DFT results

Formula & Case & Method & Average bond distance of Hf to its bonded neighbors [Å] \\
\hline
P21/c monoclinic phase of Hf0.5Zr0.5O2 with Cr dopants at 18.8% of cation sites and charge-neutralizing O vacancies at 4.69% of sites & zero stress, one Hf13Zr13Cr6O61 special quasirandom structure (SQS) & r2SCAN+rVV10 & 2.115 \\